First-principles data

Within rev-vdW-DF2//r²SCAN+rVV10, the removal of one surface atom as H2O(g) on restructured a-HfO2 with F after adsorption of 3.3 HF molecules per nm² (1.20 nm^2 surface supercell) (remark: not checked against measurements; a rebuilt layer, which a real surface needn't reach; an upper bound; one patch of a glass that a learned potential made) is found to have a lowest-energy removal cost among the sites examined, any ligands taken off the surface of 1.34 eV.